DFT results

According to HSE, Cr(Ti) in B1 TiC (1/16 substitution) has a DOS near E_F (about ±0.4 eV) of 0.218 states/eV per atom. According to MACE-MPA-0 (machine-learned potential), Fe(Si) in 3C-SiC in F4̄3m (1/27 substitution) has an energy of substitution of 2.83 eV. At the HSE level, a (101̄1)-oriented surface of Sc₂C (scandium carbide) in R3̄m (t_film = 14.1 Å) shows a calculated band-gap energy of 0.00 eV. At the DFT-LDA level, a neutral Te vacancy (next to 4 Cd and 2 Mg) in MgCdTe2 in C2/m (48-atom cell, from the pure elements) (remark: doubtful: it includes the strain energy of another functional's geometry) shows a formation energy of 0.84 eV. According to HSEsol+SOC, a (110)-oriented surface of Sc₂HfCu intermetallic in P4/mmm (t_film = 6.7 Å) has a work function φ of 3.23 eV. At the MS2 level, NaAgC₂ (sodium silver carbide) in P4/mmm shows a reciprocal of the direction-averaged inverse hole effective mass of 0.946 mₑ. At the HSE level, a neutral Sc vacancy in Sc2HfIr9 in P4/mmm (24-atom cell) shows a DOS near E_F (about ±0.4 eV) of 0.603 states/eV per atom. According to HSE, C(N) in V₄N₂PAs in P6̄m2 (1/8 substitution) has an energy of substitution of 0.42 eV. According to GGA-PBEsol, a (100)-oriented surface of PdAuSn₆Sb₂ (palladium gold tin antimonide) in C2 (t_film = 11.6 Å) (remark: doubtful: the cells may differ in a second way, such as a distortion that only some of them made, so their differences needn't come from the stated change) has a work function φ of 4.19 eV. At the vdW-DF-C09 level, P(S) in LuSBr in Pmmn (1/8 substitution) (remark: doubtful: it includes the strain energy of another functional's geometry) shows an energy of substitution of 3.49 eV. According to PBEsol+DMFT, NbGeAs in P4/nmm has a largest long-lived d-shell local moment in the paramagnetic state of 0.049 Bohr magnetons and a maximum short-time (τ = 0) d-shell moment of 1.710 Bohr magnetons. At the DFT-LDA level, neutral V(Sc) (11-fold site) in Sc₅Ge₃ (scandium germanide) in Fmmm (cell size N_atoms = 32) shows a DOS near E_F (about ±0.4 eV) of 1.001 states/eV per atom. According to OFR2, neutral V(Te) in TaMoSe₃Te in Pmm2 (cell size N_atoms = 24) (remark: doubtful: the cells may differ in a second way, such as a distortion that only some of them made, so their differences needn't come from the stated change) has a DOS near E_F (about ±0.4 eV) of 0.493 states/eV per atom. At the DFT-LDA level, neutral V(W) (next to 3 S and 3 Se) in a sheet of W₂SnS₄Se₂ (cell size N_atoms = 27) (remark: doubtful) shows a conduction band minimum below the vacuum level of 5.28 eV. According to TM, La₄Br₅Cl in C2/m has a DOS near E_F (about ±0.4 eV) of 0.532 states/eV per atom. At the r²SCAN level, Ga substituting for Hg in MgCd2HgTe4 in I-42m (1 in 4) shows a lattice constant a of 6.562 Å, a c-axis length of 12.99 Å, a ⟨d⟩ from the doped site to its 4 NNs of 2.797 Å and a volumetric strain based on volume per atom of -0.043 %.